First-principles data

## fcc Cu Σ13 (431)[-111] symmetric tilt grain boundary containing Mn, solute on the Cu site 2.4 Å away from the interface plane, boundary area of 0.98 nm² per solute atom
r2SCAN results
remark: this method missed its lab check
energy change on moving the solute from a substitutional site in bulk Cu to the segregation site: -0.09 eV